Computed values

Q: What does DFT (r2SCAN) give for Ti2Sn2AuAg3Te8 (C2)?
A: The mixing enthalpy with respect to Fmm2 Ag2SnTiTe4 and Fmm2 Au2SnTiTe4 is 0.609 meV/atom.

Q: What does hybrid DFT (HSE06) give for TiSnAuAgTe4 (C2) (remark: doubtful: it includes the strain energy of another functional's geometry)?
A: The mixing enthalpy with respect to Fmm2 Ag2SnTiTe4 and Fmm2 Au2SnTiTe4 is 0.609 meV/atom.